Computed values

When the (V(Ga)–Ti(Ga)) defect complex in monoclinic Ga2O3 (charge 0, spin 1, on the Ga site with 4 O at a mean 1.84 Å and the Ga site with 4 O at a mean 1.84 Å, about C2h symmetry, nucleus: Ga with 4 O at 1.83 to 1.88 Å, 3.25 Å from the atom with the most spin, mean of 4 alike) is calculated with r2SCAN on HSE06 geometries (remark: the isotropic part lacks core polarization; in a test radical the isotropic part was over 25% off the all-electron value), the isotropic ⁶⁹Ga hyperfine coupling a is -1.77 MHz and the axial ⁶⁹Ga hyperfine coupling b (A∥ = a + 2b) is 0.20 MHz.
When the (V(In)–N(O)) defect complex in InGaZnO4 (P2/m, No. 10) (Ga and Zn ordered in rows, charge 0, spin 1, on the In site with 6 O at a mean 2.19 Å and the O site with 1 Ga and 3 In at a mean 2.15 Å, about C1 symmetry, nucleus: Ga with 5 O at 1.86 to 2.09 Å, 4.49 Å from the atom with the most spin) is calculated with PBEsol on HSE06 geometries (remark: the isotropic part lacks core polarization), the isotropic ⁶⁹Ga hyperfine coupling a is -0.24 MHz and the axial ⁶⁹Ga hyperfine coupling b (A∥ = a + 2b) is 0.16 MHz.
When Fe on Ga's site next to a vacancy of Ga in wurtzite GaN (P63mc) (charge -2, spin 3, about C1 symmetry, nucleus: Ga with 4 N at 1.90 to 1.96 Å, 3.17 Å from the atom with the most spin) is calculated with DD-PBE0 on HSE06 geometries (remark: the isotropic part lacks core polarization), the isotropic ⁶⁹Ga hyperfine coupling a is -8.41 MHz and the axial ⁶⁹Ga hyperfine coupling b (A∥ = a + 2b) is 1.12 MHz.
We ran HSE06 on a vacancy of As in zinc-blende GaAs (F-43m) (charge 0, spin 1/2, about Cs symmetry, nucleus: Ga with 4 As at 2.45 to 2.46 Å, 4.13 Å from the atom with the most spin) (remark: this charge is never the stable one; the isotropic part lacks core polarization) and found that its isotropic ⁶⁹Ga hyperfine coupling a is 113 MHz and its axial ⁶⁹Ga hyperfine coupling b (A∥ = a + 2b) is 5.32 MHz.
When Ga on Si's site next to Sn on Si's site in diamond cubic Si (Fd-3m) (charge 0, spin 1/2, about C3v symmetry, nucleus: Ga with 3 Si at 2.36 to 2.37 Å and 1 Sn at 2.66 Å, part of the defect, 2.66 Å from the atom with the most spin) is calculated with PBEsol on HSE06 geometries (remark: probably depends on the cell's size; the isotropic part lacks core polarization), the isotropic ⁶⁹Ga hyperfine coupling a is 11.1 MHz and the axial ⁶⁹Ga hyperfine coupling b (A∥ = a + 2b) is 24.0 MHz.
When a vacancy of P in zinc-blende GaP (F-43m) (charge -2, spin 1/2, about C2 symmetry, nucleus: Ga with 3 P at 2.41 to 2.57 Å and 1 Ga at 2.84 Å, with the most spin, mean of 2 alike) is calculated with DD-PBE0 on HSE06 geometries (remark: this charge is never the stable one; the isotropic part lacks core polarization), the isotropic ⁶⁹Ga hyperfine coupling a is 1395 MHz and the axial ⁶⁹Ga hyperfine coupling b (A∥ = a + 2b) is 19.7 MHz.